Relaxed structures from a DFT study of a vacancy of In next to interstitial H in InGaAs2 (P-4m2); In and Ga in alternate (001) planes (the real alloy is mostly random)

They can include metastable forms, forms that only their symmetry keeps from distorting, and reference structures, such as a clean host or a free molecule. Many lattices were held, and may come from another functional. Learned potentials proposed many of the starting structures, and made any amorphous part.

A supercell with the defect (32 As, 16 Ga, 1 H and 15 In atoms, charge -2), relaxed in r2SCAN:
64
Lattice="8.306 -8.306 0 8.306 8.306 0 0 0 11.8449" pbc="T T T"
In 12.464 -4.129 0.001
In 8.324 0.011 0.011
In 8.283 -4.307 0.102
In 4.157 0.012 0.067
In 8.287 4.327 0.118
As 8.294 -6.589 1.387
As 8.314 6.562 1.471
As 4.117 -2.092 1.624
As 8.302 -2.105 1.574
As 12.485 -2.049 1.599
As 4.119 2.107 1.626
As 8.3 2.112 1.587
As 12.477 2.066 1.593
Ga 6.339 -6.273 2.872
Ga 10.234 -6.256 2.883
Ga 10.388 -2.095 2.943
Ga 10.389 2.063 2.947
Ga 6.339 6.224 2.899
Ga 10.257 6.204 2.923
Ga 6.225 -2.104 2.954
Ga 6.223 2.071 2.963
As 6.235 -4.197 4.294
As 10.375 -4.185 4.298
As 2.077 -0.012 4.309
As 6.223 -0.019 4.321
As 10.38 -0.017 4.317
As 14.527 -0.014 4.32
As 10.377 4.133 4.325
As 6.237 4.154 4.315
In 8.31 -8.292 5.91
In 4.163 -4.158 5.907
In 8.301 -4.143 5.909
In 12.456 -4.129 5.902
In 4.135 0.014 5.919
In 8.303 0.013 5.924
In 12.459 0.012 5.929
In 8.302 4.167 5.934
As 8.275 -6.217 7.519
As 4.151 -2.079 7.517
As 8.292 -2.07 7.524
As 12.449 -2.07 7.53
As 4.157 2.099 7.516
As 8.291 2.083 7.537
As 12.45 2.086 7.532
As 8.274 6.247 7.529
Ga 10.368 -6.176 8.853
Ga 6.221 -2.099 8.909
Ga 10.371 -2.077 8.897
Ga 6.221 2.105 8.922
Ga 10.375 2.074 8.904
Ga 10.362 6.182 8.86
Ga 14.504 -1.952 8.965
Ga 14.511 1.969 8.953
As 2.172 0.007 10.165
As 6.248 -4.184 10.25
As 10.35 -4.147 10.279
As 6.22 -0.005 10.266
As 10.419 -0.005 10.27
As 10.346 4.148 10.282
As 6.251 4.193 10.264
As 14.827 0.019 10.406
H 0.905 0.042 10.987
In 4.163 -4.153 11.839
In 12.608 0.011 11.78

A supercell with the defect (32 As, 16 Ga, 1 H and 15 In atoms, charge -2), relaxed in HSE06:
64
Lattice="8.306 -8.306 0 8.306 8.306 0 0 0 11.8449" pbc="T T T"
In 12.464 -4.128 0
In 8.324 0.008 0.012
In 8.282 -4.31 0.102
In 4.156 0.014 0.066
In 8.287 4.324 0.12
As 8.295 -6.591 1.384
As 8.312 6.563 1.467
As 4.118 -2.09 1.62
As 8.302 -2.107 1.572
As 12.485 -2.048 1.595
As 4.12 2.109 1.622
As 8.3 2.109 1.584
As 12.476 2.068 1.589
Ga 6.339 -6.27 2.87
Ga 10.235 -6.255 2.885
Ga 10.389 -2.095 2.943
Ga 10.389 2.064 2.948
Ga 6.339 6.226 2.899
Ga 10.256 6.205 2.921
Ga 6.225 -2.102 2.955
Ga 6.223 2.073 2.963
As 6.235 -4.195 4.298
As 10.376 -4.183 4.304
As 2.079 -0.012 4.314
As 6.222 -0.016 4.326
As 10.381 -0.016 4.321
As 14.528 -0.011 4.322
As 10.376 4.136 4.329
As 6.235 4.156 4.32
In 8.311 -8.293 5.908
In 4.162 -4.159 5.906
In 8.301 -4.143 5.908
In 12.456 -4.13 5.905
In 4.135 0.012 5.921
In 8.304 0.014 5.922
In 12.461 0.012 5.927
In 8.301 4.167 5.932
As 8.275 -6.217 7.514
As 4.152 -2.08 7.514
As 8.293 -2.069 7.518
As 12.45 -2.069 7.525
As 4.158 2.098 7.514
As 8.292 2.084 7.532
As 12.45 2.086 7.527
As 8.272 6.246 7.524
Ga 10.367 -6.179 8.853
Ga 6.224 -2.101 8.908
Ga 10.372 -2.078 8.895
Ga 6.223 2.101 8.923
Ga 10.376 2.073 8.903
Ga 10.362 6.181 8.859
Ga 14.503 -1.954 8.966
Ga 14.511 1.967 8.951
As 2.17 0.006 10.17
As 6.249 -4.185 10.254
As 10.349 -4.148 10.282
As 6.22 -0.007 10.271
As 10.418 -0.005 10.273
As 10.346 4.147 10.286
As 6.251 4.191 10.269
As 14.825 0.018 10.411
H 0.904 0.037 10.996
In 4.162 -4.151 11.838
In 12.606 0.012 11.78

A supercell with the defect (32 As, 16 Ga, 1 H and 15 In atoms, charge -2), relaxed in PBEsol:
64
Lattice="8.306 -8.306 0 8.306 8.306 0 0 0 11.8449" pbc="T T T"
In 12.465 -4.126 0
In 8.328 0.014 0.01
In 8.283 -4.324 0.106
In 4.159 0.014 0.066
In 8.287 4.348 0.133
As 8.287 -6.647 1.349
As 8.309 6.613 1.468
As 4.113 -2.091 1.625
As 8.302 -2.111 1.568
As 12.485 -2.045 1.599
As 4.117 2.111 1.627
As 8.3 2.12 1.586
As 12.474 2.068 1.59
Ga 6.338 -6.291 2.856
Ga 10.227 -6.276 2.868
Ga 10.385 -2.103 2.942
Ga 10.386 2.06 2.948
Ga 6.337 6.225 2.899
Ga 10.253 6.206 2.922
Ga 6.225 -2.11 2.951
Ga 6.223 2.067 2.963
As 6.237 -4.212 4.279
As 10.374 -4.2 4.287
As 2.082 -0.015 4.312
As 6.223 -0.023 4.322
As 10.381 -0.021 4.316
As 14.524 -0.015 4.321
As 10.375 4.134 4.324
As 6.239 4.155 4.314
In 8.311 -8.29 5.908
In 4.168 -4.158 5.902
In 8.301 -4.143 5.9
In 12.455 -4.125 5.898
In 4.139 0.018 5.925
In 8.305 0.017 5.923
In 12.457 0.015 5.931
In 8.302 4.171 5.938
As 8.272 -6.213 7.518
As 4.15 -2.078 7.518
As 8.291 -2.07 7.518
As 12.452 -2.066 7.534
As 4.157 2.106 7.518
As 8.291 2.086 7.54
As 12.453 2.088 7.535
As 8.268 6.253 7.532
Ga 10.367 -6.176 8.852
Ga 6.223 -2.102 8.906
Ga 10.37 -2.08 8.893
Ga 6.221 2.105 8.928
Ga 10.376 2.075 8.906
Ga 10.359 6.182 8.862
Ga 14.505 -1.945 8.978
Ga 14.515 1.964 8.959
As 2.168 0.01 10.169
As 6.253 -4.186 10.252
As 10.347 -4.147 10.284
As 6.222 -0.008 10.267
As 10.426 -0.007 10.27
As 10.34 4.149 10.29
As 6.257 4.198 10.272
As 14.862 0.026 10.438
H 0.875 0.061 11.002
In 4.164 -4.15 11.835
In 12.615 0.013 11.78

A supercell with the defect (32 As, 16 Ga, 1 H and 15 In atoms, charge -2), relaxed in RPBE:
64
Lattice="8.306 -8.306 0 8.306 8.306 0 0 0 11.8449" pbc="T T T"
In 12.466 -4.125 0
In 8.333 0.013 0.002
In 8.278 -4.333 0.12
In 4.159 0.02 0.077
In 8.284 4.352 0.143
As 8.282 -6.683 1.318
As 8.31 6.641 1.434
As 4.11 -2.093 1.628
As 8.3 -2.111 1.566
As 12.485 -2.042 1.601
As 4.111 2.117 1.636
As 8.296 2.116 1.583
As 12.472 2.069 1.592
Ga 6.346 -6.301 2.844
Ga 10.207 -6.284 2.858
Ga 10.384 -2.104 2.941
Ga 10.383 2.06 2.948
Ga 6.348 6.229 2.885
Ga 10.24 6.208 2.91
Ga 6.223 -2.111 2.952
Ga 6.221 2.066 2.965
As 6.246 -4.221 4.27
As 10.369 -4.207 4.28
As 2.083 -0.018 4.309
As 6.222 -0.025 4.322
As 10.382 -0.022 4.316
As 14.524 -0.019 4.32
As 10.372 4.137 4.319
As 6.245 4.16 4.307
In 8.313 -8.288 5.908
In 4.173 -4.155 5.894
In 8.302 -4.14 5.905
In 12.456 -4.12 5.891
In 4.138 0.021 5.927
In 8.305 0.02 5.923
In 12.457 0.018 5.933
In 8.302 4.173 5.94
As 8.268 -6.212 7.521
As 4.143 -2.079 7.519
As 8.29 -2.066 7.521
As 12.454 -2.065 7.538
As 4.154 2.111 7.519
As 8.289 2.086 7.542
As 12.459 2.092 7.538
As 8.26 6.254 7.536
Ga 10.36 -6.172 8.858
Ga 6.218 -2.101 8.907
Ga 10.369 -2.08 8.896
Ga 6.217 2.104 8.93
Ga 10.377 2.075 8.904
Ga 10.35 6.177 8.867
Ga 14.503 -1.935 8.992
Ga 14.517 1.955 8.972
As 2.165 0.009 10.177
As 6.257 -4.185 10.251
As 10.34 -4.143 10.291
As 6.219 -0.009 10.267
As 10.437 -0.006 10.269
As 10.334 4.144 10.294
As 6.259 4.197 10.271
As 14.896 0.025 10.466
H 0.886 0.056 11.013
In 4.165 -4.148 11.832
In 12.628 0.016 11.778
